{"formula": "Hf3Mn2In3", "sg": "P-62m, #189", "xc": "r²SCAN+SOC", "magnetic anisotropy constant [MJ/m³]": 2.07, "magnetic anisotropy energy [meV per magnetic atom]": 1.0, "magnetic anisotropy field [T]": 15, "magnetic hardness parameter": 4.52, "bound on the energy product [kJ/m³]": 25}
{"formula": "Zn2MnTeO6", "sg": "C2/c", "xc": "r²SCAN+SOC", "magnetic anisotropy constant [MJ/m³]": 0.0028, "magnetic anisotropy energy [meV per magnetic atom]": 0.0021}
{"formula": "monoclinic double perovskite Sr2CrSbO6", "sg": "C2/m, #12", "xc": "r²SCAN+SOC", "magnetic anisotropy constant [MJ/m³]": 0.0008}
{"formula": "Mn2Co2NiRhAl2", "sg": "P-4m2, #115", "xc": "r²SCAN+SOC", "magnetic anisotropy constant [MJ/m³]": -0.078, "magnetic anisotropy energy [meV per magnetic atom]": -0.0095}
{"formula": "VCrRh2", "sg": "P4/mmm, #123", "xc": "r²SCAN+SOC", "magnetic anisotropy constant [MJ/m³]": 0.0019, "magnetic anisotropy energy [meV per magnetic atom]": 0.0006, "spin magnetisation [T]": 0.12}
{"formula": "KSrVCl6", "sg": "P-31c, #163", "xc": "r²SCAN+SOC", "magnetic anisotropy constant [MJ/m³]": -0.10, "magnetic anisotropy energy [meV per magnetic atom]": -0.16}
{"formula": "ScNb2Fe9", "sg": "R-3m", "xc": "r²SCAN+SOC", "magnetic anisotropy constant [MJ/m³]": 0.43, "magnetic anisotropy energy [meV per magnetic atom]": 0.049, "magnetic anisotropy field [T]": 0.83, "magnetic hardness parameter": 0.57, "bound on the energy product [kJ/m³]": 336}
{"formula": "La4CoCu3", "sg": "P4/mmm", "xc": "r²SCAN+SOC", "magnetic anisotropy constant [MJ/m³]": 0.017, "magnetic anisotropy energy [meV per magnetic atom]": 0.021}
{"formula": "KGdSe2", "sg": "R-3m", "xc": "r²SCAN+SOC", "magnetic anisotropy constant [MJ/m³]": 0.20, "magnetic anisotropy energy [meV per magnetic atom]": 0.15}
{"formula": "BaCrPdAs2", "sg": "I-4m2", "xc": "r²SCAN+SOC", "magnetic anisotropy constant [MJ/m³]": 0.69, "magnetic anisotropy energy [meV per magnetic atom]": 0.49}
{"formula": "Pd8Pt2Ag", "sg": "C2/m, #12", "xc": "r²SCAN+SOC", "magnetic anisotropy constant [MJ/m³]": 3.35, "magnetic anisotropy energy [meV per magnetic atom]": 0.35, "magnetic anisotropy field [T]": 37, "magnetic hardness parameter": 9.12, "bound on the energy product [kJ/m³]": 10}
{"formula": "CaMnSe2", "sg": "R-3m, #166", "xc": "r²SCAN+SOC", "magnetic anisotropy constant [MJ/m³]": 0.014, "magnetic anisotropy energy [meV per magnetic atom]": 0.0079}
{"formula": "Fe4Co3", "sg": "C2/m, #12", "xc": "r²SCAN+SOC", "magnetic anisotropy constant [MJ/m³]": 0.085, "magnetic anisotropy energy [meV per magnetic atom]": 0.0061, "magnetic anisotropy field [T]": 0.087, "magnetic hardness parameter": 0.13, "bound on the energy product [kJ/m³]": 164}
{"formula": "CuNiS2", "sg": "P-4m2, #115", "xc": "r²SCAN+SOC", "magnetic anisotropy constant [MJ/m³]": -0.046, "magnetic anisotropy energy [meV per magnetic atom]": -0.019}
{"formula": "Sc2TaFe", "sg": "P4mm, #99", "xc": "r²SCAN+SOC", "magnetic anisotropy constant [MJ/m³]": 4.77, "magnetic anisotropy energy [meV per magnetic atom]": 2.3, "magnetic anisotropy field [T]": 53, "magnetic hardness parameter": 10.84, "bound on the energy product [kJ/m³]": 10}
{"formula": "CrFe2Pt9", "sg": "P4/mmm", "xc": "r²SCAN+SOC", "magnetic anisotropy constant [MJ/m³]": 2.79, "magnetic anisotropy energy [meV per magnetic atom]": 1.0}